First-principles data

Ca3MgSe4 (space group Pm-3m) | DFT (LDA) | E_f -1.95 eV/atom
LuAuSSe (space group No. 166) | DFT-PBEsol | E_f -1.03 eV/atom
Ta2NbCN2 (space group Pm) | DFT-PBEsol | E_f -0.99 eV/atom
Rb₂NbSeBr₄Cl (space group No. 107) | r²SCAN+D3(BJ)-ATM | E_f -1.65 eV/atom
CdGa2S3Se (space group P1) | DFT-HSE06 | E_f -0.80 eV/atom
ZnTl2Se4 (space group I-42m) | DFT (LDA) (remark: doubtful: it includes the strain energy of another functional's geometry) | E_f -0.27 eV/atom
ScAl₂N₃ (space group No. 119) | WC | E_f -1.67 eV/atom
Pb₂CdS₃ (space group No. 164) | DFT (LDA) | E_f -0.60 eV/atom
BaZn₃Si (space group No. 160) | DFT-HSE06 | E_f -0.02 eV/atom
NbW₃CN₃ (space group No. 38) | MACE-MPA-0 (machine-learned potential) | E_f -0.36 eV/atom
NaAgZnSnS4 (space group I-4) | DFT-PBEsol | E_f -0.59 eV/atom
BaAgC₂ (space group No. 123) | SevenNet-l3i5 (machine-learned potential) | E_f 1.45 eV/atom
Ti₂Ru₃Al (space group No. 123) | DFT-HSE06 | E_f -1.01 eV/atom
CuPdIn (space group C2/m) | AM05 (remark: doubtful: it includes the strain energy of another functional's geometry) | E_f -0.27 eV/atom
Zr₂Cu₂Si₂AsP (space group No. 99) | r²SCAN-L | E_f -0.66 eV/atom
Pb₄SSeTe₂ (space group No. 156) | DFT-PBEsol | E_f -0.29 eV/atom
WRh₂Al (space group No. 123) | OFR2 | E_f -0.60 eV/atom
NaTaOCl₄ (space group No. 5) | BEEF-vdW | E_f -1.90 eV/atom
Y2IrNiB2N2 (space group P-4m2) | DFT-PBEsol | E_f -1.26 eV/atom
HfTiVN₃ (space group No. 44) | DFT-PBEsol | E_f -1.61 eV/atom
AuCrO₂ (space group No. 166) | DFT-PBEsol (remark: not the ground state) | E_f -1.28 eV/atom
L12 Pd3Au (space group Pm-3m) | DFT-HSE06 (remark: doubtful: it includes the strain energy of another functional's geometry) | E_f -0.08 eV/atom
SrCa₃Zn₂ (space group No. 123) | SCAN+rVV10 (remark: doubtful: it includes the strain energy of another functional's geometry) | E_f -0.16 eV/atom
Fr₂Rb₆TeSe₃ (space group No. 42) | MS0 | E_f -1.14 eV/atom